{"formula": "SnAuBa", "sg": "P63/mmc", "xc": "r2SCAN", "lattice parameter along the a axis [Å]": 4.704, "c-axis lattice parameter [Å]": 10.08, "volumetric mass density [g/cm³]": 7.787, "average nearest-neighbor distance [Å]": 3.046, "minimum atomic pair distance r_min [Å]": 2.716}
{"formula": "δ-tungsten mononitride", "case": "Cr dopant on a W site (Cr_W), 1 in 18", "xc": "HSE06", "density of states within about 0.4 eV of the Fermi energy [states/eV per atom]": 0.337, "spin polarisation near the Fermi level [%]": 0.44, "total spin magnetic moment of the cell [Bohr magnetons]": 4.156, "largest local magnetic moment (spin contribution) [Bohr magnetons]": 3.355}
{"formula": "Au3Mn", "sg": "P63/mmc", "case": "(0001) face, 4.7 Å film", "xc": "PBEsol", "remark": "not the ground state", "E_vac − EF [eV]": 4.96}
{"formula": "Bi4Y5Se", "sg": "I4/m", "case": "(110) face, 13.7 Å film", "xc": "PBEsol", "E_vac − EF [eV]": 3.85}